compound  symmetry  case  theory  remark  result  expt.
μ-Fe7Nb6  -  ε_biax = +2% in the (0001) plane  SevenNet-l3i5 (machine-learned potential)  -  E_strain 8.986 meV per atom; average of the two in-plane principal stresses (tension taken as positive) 4.923 GPa  -
β-Sn3N4  P63/m  -  DFT-PBE  -  lowest optical-branch frequency at the BZ center (negative for an imaginary mode) 56.39 cm⁻¹  -
S  P3121  -  SevenNet-0 (machine-learned potential)  doubtful: it relaxed to a cell whose proportions differ from the given one's by over 8%  bulk modulus B 3 GPa  S (Fddd): bulk modulus 7.8 GPa (298 K)
orthorhombic AlLaO3  Imma, no. 74  at 8 GPa  DFT-PBEsol  -  d_max from Al to its first coordination shell 1.873 angstrom; relative change in volume ΔV/V_0 -3.687 %  -
HgZnSTe  R3m  -  DFT-PBEsol  -  formation enthalpy -0.3 eV per atom  -
MoSe2Te2Zr  -  free-standing 2D crystal  MS2  -  net magnetic moment μ 0.2 Bohr magnetons per atom  -
Li2O  Pn-3m  -  DFT (LDA)  -  calculated lowest direct bandgap 3.361 eV  -
LiNbO3-type MnO3Sn  -  -  DFT (r2SCAN)  not the ground state  net magnetic moment μ 1.0 Bohr magnetons per atom  -
Sc2Se4Sn  -  free-standing 2D crystal  PET-OMat-S (machine-learned potential)  doubtful: it includes the strain energy of another functional's geometry  formation enthalpy -1.3 eV per atom  -
trigonal CuGe2O5Sn  P3m1, no. 156  -  r2SCAN+rVV10  doubtful: it includes the strain energy of another functional's geometry  formation enthalpy -1.1 eV per atom  -
WSbI  P-6m2  -  rev-vdW-DF2  -  V/N 24 A^3/atom  -
4H-SiC  P63mc  +2.4% uniaxial strain along [1-100]  DFT-PBEsol  -  unit cell dimension a 3.130 angstrom; unit-cell edge length c 10.05 angstrom; mass per unit volume 3.167 g/cm³; average nearest-neighbor distance ⟨d_NN⟩ 1.892 angstrom; distance from silicon to the closest atom in its first coordination shell 1.891 angstrom; d_max from Si to its first coordination shell 1.912 angstrom  unstrained SiC (4H, P63mc): a = 3.073, c = 10.05 Å, density 3.21 g/cm³